Computed values

rhombohedral Cr2S3 (space group R-3) by DFT (PBE) => wavenumber of the lowest-lying optical phonon at the Brillouin zone centre (negative if imaginary) 120.3 cm⁻¹
indium gallium phosphide (In₂GaP₃) (space group Imm2, orthorhombic) by DFT (PBEsol) => wavenumber of the lowest-lying optical phonon at the Brillouin zone centre (negative if imaginary) 66.12 cm⁻¹
gallium aluminum antimonide (GaAl₂Sb₃) (space group Imm2, orthorhombic) by DFT (PBEsol) => wavenumber of the lowest-lying optical phonon at the Brillouin zone centre (negative if imaginary) 57.63 cm⁻¹
tetragonal yttrium oxide chloride (space group P4/nmm, tetragonal) by MACE-MPA-0 (machine-learned potential) => wavenumber of the lowest-lying optical phonon at the Brillouin zone centre (negative if imaginary) 85.15 cm⁻¹
Zn₇Se₂Te₅ (space group R3m, rhombohedral) by PET-OMat-S (machine-learned potential) => wavenumber of the lowest-lying optical phonon at the Brillouin zone centre (negative if imaginary) 22.42 cm⁻¹
Ga₄P₂AsSb (space group R3m, rhombohedral) by GFN1-xTB (tight binding) => wavenumber of the lowest-lying optical phonon at the Brillouin zone centre (negative if imaginary) 27.12 cm⁻¹
t-elemental selenium, -2.25% uniaxial strain along [11-20] by PBE+D3(BJ) => wavenumber of the lowest-lying optical phonon at the Brillouin zone centre (negative if imaginary) 127.4 cm⁻¹
thorium iridium silicide (ThIr₂Si₂) (space group P4/nmm, tetragonal), +3% biaxial strain in the (001) plane, other dimensions held by SevenNet-0 (machine-learned potential) => wavenumber of the lowest-lying optical phonon at the Brillouin zone centre (negative if imaginary) 21.94 cm⁻¹
Cd₂PI (space group R3m, rhombohedral) by DFT-LDA => wavenumber of the lowest-lying optical phonon at the Brillouin zone centre (negative if imaginary) 30.42 cm⁻¹
AlB2-type titanium diboride, -1% biaxial strain in the (11-20) plane by DFT (r2SCAN) => wavenumber of the lowest-lying optical phonon at the Brillouin zone centre (negative if imaginary) 525.4 cm⁻¹
LiAgCS₃ (space group Cc, monoclinic) by MACE-MPA-0 (machine-learned potential) => wavenumber of the lowest-lying optical phonon at the Brillouin zone centre (negative if imaginary) 37.99 cm⁻¹
rutile SnO2 (space group P42/mnm), +3% biaxial strain in the (001) plane, other dimensions held by PBE+D3 => wavenumber of the lowest-lying optical phonon at the Brillouin zone centre (negative if imaginary) 112.2 cm⁻¹
CdZnSeTe (space group P3m1, trigonal) by SevenNet-0 (machine-learned potential) => wavenumber of the lowest-lying optical phonon at the Brillouin zone centre (negative if imaginary) 39.56 cm⁻¹
D022 tantalum trialuminide by MACE-MPA-0 (machine-learned potential) => wavenumber of the lowest-lying optical phonon at the Brillouin zone centre (negative if imaginary) 176.0 cm⁻¹
ordered NbSe₀.₅S₀.₅ (space group P6̄m2, hexagonal) by PET-OMat-S (machine-learned potential) => wavenumber of the lowest-lying optical phonon at the Brillouin zone centre (negative if imaginary) 141.7 cm⁻¹
calcium zinc nitride (CaZn₂N₂) (space group P3̄m1, trigonal), on the lattice of SrZn2N2 by DFT (PBE) => wavenumber of the lowest-lying optical phonon at the Brillouin zone centre (negative if imaginary) 107.6 cm⁻¹
silver cobaltite (space group R3̄m, rhombohedral) by CHGNet 0.3.0+D3(BJ) (machine-learned potential) => wavenumber of the lowest-lying optical phonon at the Brillouin zone centre (negative if imaginary) 57.06 cm⁻¹
GaAl3O6 (space group R3), +1.5% biaxial strain in the (0001) plane, other dimensions held by MACE-MPA-0 (machine-learned potential) => wavenumber of the lowest-lying optical phonon at the Brillouin zone centre (negative if imaginary) 198.7 cm⁻¹
InScO3 (space group P63/mmc) by DFT (PBE) => wavenumber of the lowest-lying optical phonon at the Brillouin zone centre (negative if imaginary) 68.32 cm⁻¹
mercury oxide (space group P6₃mc, hexagonal) by DFT (PBEsol) => wavenumber of the lowest-lying optical phonon at the Brillouin zone centre (negative if imaginary) 33.52 cm⁻¹
potassium bismuth fluoride (KBiF₄) (space group Cmmm, orthorhombic) by DFT (PBEsol) => wavenumber of the lowest-lying optical phonon at the Brillouin zone centre (negative if imaginary) -48.44 cm⁻¹
RuIrGeSi (space group P4mm, tetragonal), -1% biaxial strain in the (001) plane by DFT (PBEsol) => wavenumber of the lowest-lying optical phonon at the Brillouin zone centre (negative if imaginary) 49.19 cm⁻¹
lithium antimonide (LiSb₂) (space group Cmcm, orthorhombic) by DFT (PBEsol) => wavenumber of the lowest-lying optical phonon at the Brillouin zone centre (negative if imaginary) -25.16 cm⁻¹
AlNO4 (space group P3221) by DFT (PBEsol) => wavenumber of the lowest-lying optical phonon at the Brillouin zone centre (negative if imaginary) 87.69 cm⁻¹, average ε_∞ 3.003, zero-frequency electronic refractive index (directional average) 1.733, double refraction (n_e − n_o) 0.029
Pt-Cu-Ga compound PtCuGa (space group F4̄3m, cubic) by MACE-MPA-0 (machine-learned potential) => wavenumber of the lowest-lying optical phonon at the Brillouin zone centre (negative if imaginary) 105.0 cm⁻¹
Mo6PtAl (space group Pm-3) by MACE-MPA-0 (machine-learned potential) => wavenumber of the lowest-lying optical phonon at the Brillouin zone centre (negative if imaginary) 66.26 cm⁻¹
cubic zirconium oxide (space group Fm3̄m, cubic), at 4 GPa by PET-OMAD-S (machine-learned potential) => wavenumber of the lowest-lying optical phonon at the Brillouin zone centre (negative if imaginary) 258.1 cm⁻¹
WSiGe (space group P3₂12, trigonal), +1.5% uniaxial strain along [0001], other dimensions held by DFT (PBEsol) => wavenumber of the lowest-lying optical phonon at the Brillouin zone centre (negative if imaginary) 125.0 cm⁻¹
Ba-Pt-Cd compound BaPtCd (space group P6̄m2, hexagonal) by MACE-MPA-0 (machine-learned potential) => wavenumber of the lowest-lying optical phonon at the Brillouin zone centre (negative if imaginary) 54.37 cm⁻¹
rhombohedral potassium niobium oxide by DFT (PBEsol) => wavenumber of the lowest-lying optical phonon at the Brillouin zone centre (negative if imaginary) 179.3 cm⁻¹, average ε_∞ 5.547, zero-frequency electronic refractive index (directional average) 2.355, double refraction (n_e − n_o) -0.088 [experiment: KNbO3 (Amm2): electronic permittivity = 4.5 (single crystal, at 1060 nm, square of refractive index at 1.06 um), refractive index = 2.2912 (single crystal, at 600 nm); KNbO3 (orthorhombic, Amm2): size of the birefringence = 0.1323 (single crystal, at 1064 nm)]
K2PdCl4 (space group P4/mmm) by PET-OMAD-S+D3(BJ) (machine-learned potential) => wavenumber of the lowest-lying optical phonon at the Brillouin zone centre (negative if imaginary) 91.10 cm⁻¹
Li5NCl2 (space group R-3m), at 3 GPa by PET-MAD-S 1.6+D3(BJ) (machine-learned potential) => wavenumber of the lowest-lying optical phonon at the Brillouin zone centre (negative if imaginary) 126.6 cm⁻¹